First-principles data

Task: estimate the PBE result for a neutral arsenic vacancy in In3PAs2 (#119) ((001) biaxial strain ε = -1.5%, 30-atom cell, relative to the pure elements) (remark: doubtful: it includes the strain energy of another functional's geometry).
Answer: energy of formation 1.80 eV

Task: estimate the PET-MAD-S 1.6 (machine-learned potential) result for a neutral gallium vacancy in GaSb (#119) (+3% biaxial (001) strain, 32-atom supercell, Ga-rich conditions).
Answer: energy of formation 2.44 eV

Task: estimate the SCAN result for a neutral P-on-As antisite (site 3 of 3) in Ga4Al2P3As3 (P3m1) (36-atom cell, from the pure elements) (remark: doubtful: it includes the strain energy of another functional's geometry).
Answer: energy of formation -0.18 eV

Task: estimate the PBEsol result for a neutral Sb-on-Ga antisite in In2GaAlSb4 (P-4m2) (32-atom cell, from the pure elements) (remark: doubtful).
Answer: energy of formation 1.26 eV